## Ta₂MnRu₅B₂ (P4/mbm, #127)
r2SCAN results
total magnetic moment per atom: 0.29 μB per atom

## CaFeRuAs₂ (I4̄m2, #119)
r2SCAN results
Fermi-level density of states: 0.28 per eV per atom

## CsHgNiF₆ (Imma, #74)
r2SCAN+U results
Ni–F nearest-neighbor distance: 1.82 Å
Hg–F nearest-neighbor distance: 2.17 Å
Cs–F nearest-neighbor distance: 2.95 Å

## ScRhCuZn (F4̄3m, #216)
r2SCAN results
R at λ = 450 nm: 43 %
R at λ = 550 nm: 43 %
R at λ = 633 nm: 48 %
R at λ = 650 nm: 50 %

## KTi₈O₁₆ (P1̄, #2)
r2SCAN+U results
μ_0M: 0.038 T
spin polarization at the Fermi level: 100 %

## Ir₂FeAl (Fm3̄m, #225)
r2SCAN results
absolute value of the spin moment μ_S at the Ir site (SOC included): 0.56 Bohr magnetons
absolute value of the spin moment μ_S at the Fe site (SOC included): 3.41 Bohr magnetons
total spin moment M_spin with spin–orbit coupling (SOC): 4.53 μB per formula unit

## Li₂Mg₃MnO₆ (C2/m, #12)
r2SCAN+U results
heat of formation: -2.58 eV per atom

## YCo₂RhB (P4/mmm, #123)
r2SCAN results
Co–B nearest-neighbor distance: 2.01 Å
Rh–B nearest-neighbor distance: 2.07 Å
Y–Rh nearest-neighbor distance: 2.84 Å

## Sr₂Ca₅Sn₃N₂ (Cmmm, #65)
r2SCAN results
L* value: 69
CIELAB a* (+ red, − green): -4
CIELAB b*: 2
metric chroma C*_ab: 5

## NaCrGe₂O₆ (C2/c, #15)
r2SCAN+U results
width of the fully spin-polarized energy window below the VBM: 0.94 eV
energy separation between the spin-up and spin-down conduction band minima: 0.49 eV

## ScTa₃Mn₈ (Cm, #8)
r2SCAN results
V/N: 14.7 Å³ per atom

## YTiF₇ (P2₁/c, #14)
r2SCAN+SOC results
r2SCAN-calculated gap including spin-orbit effects: 4.94 eV

## C₈H₁₄CdCl₂N₆O₂ (P1̄, #2)
r2SCAN+rVV10 results
principal EFG component V_zz at the Cd site: -6.31 ×10²¹ V/m²
quadrupole asymmetry parameter for cadmium: 0.38

## Sr2MnTaO6 (C2/m)
r2SCAN+U results
valence-band separation E_v1 − E_v2 within the VBM spin channel: 0.40 eV

## Pt₆Cu₅ (P1̄, #2)
r2SCAN results
Fermi-level density of states: 0.73 per eV per atom

## BaSe₃ (Pc, #7)
r2SCAN+rVV10 results
pressure derivative of the band gap: -56.6 meV/GPa
theoretical derivative of the band gap with respect to ln V: 1.57 eV
theoretical hydrostatic deformation potential of the lowest direct gap (dE/d ln V): 1.42 eV
B: 27.8 GPa